DFT results

- wurtzite GaN (P63mc), As on N's site next to a vacancy of N, charge 0, spin 1/2, about Cs symmetry, nucleus: Ga with 3 N at 1.94 to 1.99 Å, with the most spin, mean of 2 alike: DD-PBE0 on HSE06 geometries ⁶⁹Ga quadrupolar coupling constant C_Q 27.5 MHz, integrated spin magnetization in the atom's Voronoi volume 0.168 electrons